HSE06 predicts that Ag1 B1 C4 N4 (P-43m) has a calculated minimum direct energy gap of 6.087 eV.

PET-MAD-S 1.6 (machine-learned potential) gives YNbS4 (P2/c) (remark: without LO-TO splitting) a highest phonon wavenumber at q = 0 (without LO–TO splitting) of 442 1/cm.

r2SCAN-L predicts that Cu1 Mn1 N1 (P4/nmm) (at 12 GPa) has a net spin moment of 0.93 μB/atom.

PBEsol gives Hf1 Mg1 N2 (I41/amd) a cell volume per atom of 11.0 Å3/atom.